1. magnesium-doped Hf₀.₅Zr₀.₅O₂, antipolar orthorhombic phase (Pbca), 3.12% of cation sites doped, 1.56% of oxygen sites vacant as compensation, on a (001) polar-phase template at +2% epitaxial strain, in its own energetically favored orientation, one Zr₁₆Hf₁₅MgO₆₃ quasirandom configuration: r²SCAN+rVV10 effective coordination number (ECN) of O 3.4, d_mean(O), bond length 2.148 Å